Calculated properties

a Bi12GeO20(110) slab [I23, cubic] (a half layer of Bi termination above 3 O, from the bulk band edges) was studied in DFT-r2SCAN, where its electron affinity (EA) equals 2.76 eV.
Within DFT-r2SCAN, a NbInCa2O6(010) slab [P2_1/c, monoclinic] (O termination above O, from the bulk band edges) is found to have an electron affinity (EA) of 3.32 eV.
Within r2SCAN+rVV10, an AlMg2AgTe4(001) slab [I-42m, tetragonal] (a half layer of Mg termination above 2 Te, from the bulk band edges) is found to have an electron affinity (EA) of 4.22 eV.
Within DFT-HSE06, the (01-11) surface of Ba3CaRu2O9 [P-3m1] (ending in Ba (out of Ba3O) over O, from the bulk band edges) is found to have an electron affinity (EA) of 1.83 eV.
Within DFT-r2SCAN, an AlMgF5(010) slab [Immm, orthorhombic] (F termination above MgAlF3, from the bulk band edges) is found to have an electron affinity (EA) of 2.00 eV.
Within DFT-HSE06, the (201) surface of SrTa2O6 [Pnma] (ending in 2 O over SrO2, from the bulk band edges) is found to have an electron affinity (EA) of 2.35 eV.
Within DFT-r2SCAN, an AuNaS4O14(10-1) slab [P2_1/c, monoclinic] (a half layer of O termination above O, S, 2 O, a half layer of O, S, a half layer of O, O, O, NaAu, O, S, O, O, 2 O, a half layer of O and S, from the bulk band edges) is found to have an electron affinity (EA) of 6.84 eV.
Within DFT-r2SCAN, a Ni4Ti3Sb4(101) slab [I-42m, tetragonal] (a half layer of Sb termination above Ni, from the bulk band edges) is found to have an electron affinity (EA) of 3.98 eV.
an AuPdF5(01-1) slab [P-1, triclinic] (F termination above F and PdAuF, from the bulk band edges) was studied in DFT-HSE06, where its electron affinity (EA) equals 6.36 eV.
The (100) surface of ZnNiP4O12 [C2/c] (ending in O over PO, from the bulk band edges) was studied in DFT-HSE06, where its electron affinity (EA) equals 3.64 eV.
Within r2SCAN+rVV10, the (001) surface of Tl2Te3 [C2/c] (ending in Te over Te and Tl, from the bulk band edges) is found to have an electron affinity (EA) of 4.30 eV.
Within DFT-HSE06, a ZnCdMg14O16(010) slab [Pmmm, orthorhombic] (Mg4O4 termination above Mg3ZnO4, from the bulk band edges) is found to have an electron affinity (EA) of 0.59 eV.